Crystal	Space group	Case	Functional	Remark	Result
BaBi4O12Sr3	P1, #1	-	r2SCAN + spin-orbit coupling	The undoped crystal's own electrons and holes change the coefficient by 10 μV/K or more up to 10¹⁸ per cm³ at 600 K and up to 10¹⁹ at 900 K, and the second set's often at heavier doping and lower temperature too. Those values, of which some even have their sign reversed, hang on the gap, and on giving electrons and holes the same relaxation time. r2SCAN usually makes a gap too narrow. HSE06 gives these bands a gap of 0.96 eV	undoped carriers of each sign (300 K) 7.5e+14 per cm³; undoped carriers of each sign (600 K) 4.2e+17 per cm³; undoped carriers of each sign (900 K) 4.8e+18 per cm³
ZnGeAsP	R3m	at 600 K	r2SCAN meta-GGA	-	median speed (heat carriers along the worst direction) 1.5 km/s; median lifetime (heat carriers along the worst direction) 32 ps
cubic SrSnO3	Pm-3m	-	r2SCAN meta-GGA	-	strongest infrared line 703 cm-1; strongest infrared line's intensity 1666 km/mol; total infrared intensity 3749 km/mol; highest polar longitudinal frequency 796 cm-1
perovskite GaLuO3	-	at 300 K	r2SCAN meta-GGA	-	lattice thermal conductivity within one 100 nm grain (a) 4.0 W/(m K); lattice thermal conductivity within one 100 nm grain (b) 4.2 W/(m K); lattice thermal conductivity within one 100 nm grain (c) 4.2 W/(m K)
barium calcium niobate	P-3m1, #164	mobile holes (h⁺)	r2SCAN + spin-orbit coupling	-	highest power factor over relaxation time (300 K) 32 ×10¹⁰ W/(m K² s); highest power factor over relaxation time (600 K) 48 ×10¹⁰ W/(m K² s); highest power factor over relaxation time (900 K) 54 ×10¹⁰ W/(m K² s)
AgCdInS3	Cm	-	r2SCAN+rVV10 and r2SCAN	-	mean electronic permittivity 6.39
barium zinc fluoride	Cmc21, #36	mobile holes (h⁺)	r2SCAN + spin-orbit coupling	-	Seebeck coefficient at 300 K (doping 1e+18 per cm³) 822 μV/K; Seebeck coefficient at 300 K (doping 1e+19 per cm³) 624 μV/K; Seebeck coefficient at 300 K (doping 1e+20 per cm³) 426 μV/K; Seebeck coefficient at 300 K (doping 1e+21 per cm³) 227 μV/K
Bi(HSeO3)(SeO3)	Cmc21	electrons	r2SCAN + spin-orbit coupling	-	Seebeck coefficient at 300 K (doping 1e+18 per cm³) -539 μV/K; Seebeck coefficient at 300 K (doping 1e+19 per cm³) -342 μV/K; Seebeck coefficient at 300 K (doping 1e+20 per cm³) -161 μV/K; Seebeck coefficient at 300 K (doping 1e+21 per cm³) -45 μV/K